r²SCAN on r²SCAN+rVV10 geometries gives a surface Hf atom (bonded to 6 O, and to 2 F of the adsorbate; 1.6 Å below the adsorbate-free surface's top heavy atom) beside reacted F2 (split into 2 × F (on Hf)) on hydroxyl-terminated monoclinic HfO<sub>2</sub> (-111) (terminal OH: 2.3 nm⁻², bridging OH: 2.3 nm⁻², H<sub>2</sub>O: 2.3 nm⁻²) (0.76 nm⁻² coverage) (remark: other products may be lower) a Bader charge of Hf (ground state) of 2.69 e and a Bader charge of Hf (with the core hole, counting its charge) of 2.86 e.